rev-vdW-DF2 run on adsorbed BC on Ru(10-15) (remark: this method missed its lab check) finished: formation energy E_f with respect to gaseous BH3, CH4 and H2 = -0.71 eV
r2SCAN+rVV10//PBE0-D3(BJ) run on gas-phase reaction CH2C(OH)CHCO → CH2C(CH)OH + CO (remark: not checked against measurements; a species has a lower, rearranged form) finished: enthalpy change for the reaction at 298 K = 293.7 kJ mol⁻¹
ωB97X-D3(BJ) run on gaseous SiHCl2SiHI2 finished: dipole moment μ = 0.48 D
HSE06 run on wurtzite gallium(III) nitride in #186, C(N) defect (remark: a charge may not be stable; the host's gap may be too narrow; not checked against measurements) finished: (+1/0) level relative to the valence band maximum = 0.19 eV, (+1/0) level's depth below the conduction band minimum = 3.02 eV, (0/-1) level relative to the valence band maximum = 0.79 eV, (0/-1) level's depth below the conduction band minimum = 2.42 eV [measured: GaN (P63mc): defect level above the valence band 0.29 eV (film, for C, donor level of C on N site, p-type Mg-doped, DLTS), defect level above the valence band 0.29 eV (film, for C, donor level of C on N site, p-type, DLTS), defect level below the conduction band 3.28 eV (for C, acceptor, C on N site related, n-type GaN, DLOS); GaN (wurtzite, P63mc): defect level above the valence band 860 meV (for C, acceptor, N site)]
RPBE//rev-vdW-DF2 run on Ni(CH2CHCH2)Cp adsorbed on Al/Ni-terminated NiAl(110) precovered with 12.8 Al per nm², lateral cell area: 0.94 nm² (remark: the same calculation in rev-vdW-DF2 missed its lab check on clean surfaces; it binds differently on the clean surface) finished: coverage-induced change in adsorption energy from the clean surface (positive if weaker) = -0.15 eV
r2SCAN+rVV10 run on (101)-oriented alpha-cristobalite SiO2 with 4.9 surface NH2 sites per nm², band of the symmetric N-H stretch of weakly hydrogen-bonded NH2 bonded to Si (one mode per cell) at the reacting site before the step N-H* + SiMe3(NMe2) → N-SiMe3* + HNMe2, A_cell = 1.6 nm² (remark: not checked against measurements; one of several forms of this termination) finished: IR intensity per cell from the dynamic dipole normal to the surface = 1.0 km/mol
PBE0-D3(BJ)//ωB97X-D3(BJ) run on gas-phase dissociative ionization e⁻ + GeMe(NMe2) → GeMe⁺ + NMe2 + 2 e⁻ (remark: not checked against measurements) finished: thermodynamic threshold energy at 0 K = 10.19 eV
r2SCAN run on Ag (elemental silver) in #225, diffusion of silver-site palladium via silver vacancies, path: the lowest for long-range travel (remark: a rival form or path lies close; the same calculation in PBEsol missed its lab check) finished: activation volume for migration (positive when the barrier increases with pressure) = 3.4 Å^3, biaxial strain sensitivity of the activation energy for migration, (111) plane, tension positive, signed minimum over orientations = -24 meV/%, highest slope of migration energy vs. tensile biaxial strain in the (111) plane among hop orientations = -24 meV/%, minimum strain derivative of the migration barrier over orientations, uniaxial stress along [100] (tensile strain positive) = -57 meV/%, maximum strain derivative of the migration barrier over orientations, uniaxial stress along [100] (tensile strain positive) = 24 meV/%
HSE06 on r2SCAN geometries run on amorphous indium gallium zinc oxide with an atomic ratio of In:Ga:Zn = 2:1:2, O atom (bonded to 2 In and 1 Ga; 2.67 Å from the defect) at an O vacancy (charge +2; the missing O was bonded to 2 In, 1 Ga and 1 Zn; nearest metals Zn at 1.9 Å, Ga at 2.0 Å, In at 2.4 Å, In at 2.6 Å and Ga at 3.3 Å) (remark: such values missed their lab check; a learned potential made the glass) finished: ¹⁷O QCC (C_Q) = 7.13 MHz
optB88-vdW//rev-vdW-DF2 run on the reaction Al(CH3CH(CH2)CH3)* + H* → Al* + CH3CH(CH3)CH3* on Al/Ir-terminated IrAl(110) (remark: the same calculation in rev-vdW-DF2 missed its lab check) finished: Ea relative to separately adsorbed reactants = 1.88 eV
B3LYP-D4/C-PCM with no outer waters run on [Ag(C6H5N3)(H2O)3]+ in water, roughly tetrahedral, singlet, ligand bound by 1 ring N, protonated at ring N; ligand, in any protonation state: benzotriazole (remark: a structure keeps a stray imaginary mode) finished: d(O–H) of the most positively charged hydrogen = 0.971 Å, E_ZPE = 469.6 kJ mol⁻¹, silver coordination number (CN) = 4
DD-PBE0 run on substitutional nitrogen impurity (N_O) in amorphous Ga2O3, site: O, original bonds: O–Ga 1.82 Å, O–Ga 1.87 Å, O–Ga 2.16 Å (remark: a learned potential made the glass; not checked against measurements, and a related check on crystals missed; one site in one model) finished: reaction energy for filling the oxygen vacancy with ½N2 (charge state 0 → -1, Fermi level at the CBM, negative if favorable) = -1.37 eV, reaction energy for filling the oxygen vacancy with ½N2 (charge state +2 → -1, Fermi level at the CBM, negative if favorable) = -3.71 eV
r2SCAN+rVV10//rev-vdW-DF2 run on surface reaction MoOBr_ads → MoBr_ads + O_ads on single-crystal Mo(110) (remark: the same calculation in rev-vdW-DF2 missed its lab check; further bonds break past the saddle) finished: transition-state energy relative to the adsorbed reactant = 0.33 eV
ωB97X-D3(BJ) run on gaseous GeCl2I2⁺, doublet, cation of: dichlorodiiodogermane finished: vibrational zero-point energy = 0.125 eV, harmonic frequency of the softest vibrational mode = 76 1/cm, ω_max (harmonic) = 522 1/cm
r2SCAN + harmonic transition-state theory run on oxygen vacancy near the a-Al2O3/a-SiO2 interface, 2.1 Å into the amorphous Al2O3 from interface 1, total charge +1, reaction: H in the O vacancy → the vacancy + H on a nearby anion (remark: one path at one site in one model; only H's modes are counted; no tunnelling; not checked against measurements) finished: forward kinetic isotope effect, kH/kD, at 125 °C = 1.9, forward kinetic isotope effect, kH/kD, at 400 °C = 1.6
optB88-vdW//rev-vdW-DF2 run on CHC adsorbed on Rh(211), lateral cell area: 1.07 nm² finished: mean formation energy per adsorbate at 0.9 per nm², against CH4(g) and H2(g) = 1.61 eV, mean formation energy per adsorbate at 2.8 per nm², against CH4(g) and H2(g) = 1.65 eV, mean formation energy per adsorbate at 3.7 per nm², against CH4(g) and H2(g) = 1.84 eV, mean formation energy per adsorbate at 4.7 per nm², against CH4(g) and H2(g) = 2.02 eV, mean formation energy per adsorbate at 5.6 per nm², against CH4(g) and H2(g) = 2.15 eV, mean formation energy per adsorbate at 6.6 per nm², against CH4(g) and H2(g) = 2.31 eV